Calculations on stishovite (silica) (space group P4_2/mnm) ([100], [001] shear strain component = +1.2%) with BKS (force field) yield a strain energy of 0.943 meV per atom and a σ_shear of 3.305 GPa.
Calculations on TaGeC2 (space group P6_3mc) with PET-MAD-S 1.6 (machine-learned potential) yield a formation energy of 0.26 eV per atom.
With MACE-MPA-0 (machine-learned potential), we obtain for Cd2WMoO8 (space group P2) (ε_[001] = +2.4%, uniaxial) a strain energy of 3.004 meV per atom and a stress along the uniaxial loading direction (positive for tension) of 3.096 GPa.
Calculations on GeSi3O8 (space group P3) with TPSS (remark: doubtful: it includes the strain energy of another functional's geometry) yield a formation energy of -2.54 eV per atom.
Calculations on WMoS2Se2 (space group P-6m2) (ε_[1-100] = -1%, uniaxial) with PBE+D3(BJ) yield a mean transverse normal strain of 0.176 %.
Calculations on Cd2SnZnO4 (space group Amm2) with PBE+D3(BJ) yield a lattice constant b of 7.062 Å, a ρ of 7.078 g cm⁻³ and a shortest O–neighbor distance in the first coordination shell of 2.026 Å.
With PBEsol, we obtain for In5N2As3 (space group C2) an atomic volume of 22.2 Å^3/atom.
Calculations on KLaO2 (space group R-3m) (+2.4% equibiaxial strain in (10-10)) with HSE06@PBE yield a computed smallest direct gap of 5.314 eV.
With PBE, we obtain for HfZrSi2 (space group Pmc2_1) ((010) in-plane biaxial strain of +1.6%, no out-of-plane cell relaxation) a near-Fermi-level density of states (DOS, window half-width ≈ 0.2 eV) of 0.257 states/eV per atom, a strain energy of 9.209 meV per atom and an average in-plane stress (tensile positive) of 5.126 GPa.
With SevenNet-0 (machine-learned potential), we obtain for Li2Pt4BiAsO8 (space group P4mm) an atomic volume of 13.2 Å^3/atom.
With LDA, we obtain for Al3InN4 (space group Pm-3m) (ε_[110] = -2%, uniaxial) (remark: doubtful) an orientationally averaged effective hole mass (harmonic average) of 0.406 m₀.
With PBE, we obtain for KLaRu2O6 (space group P4/mmm) an a of 4.005 Å, a cell parameter along the c axis of 7.733 Å, a ρ of 6.375 g cm⁻³ and an avg. NN distance rNN of 2.118 Å.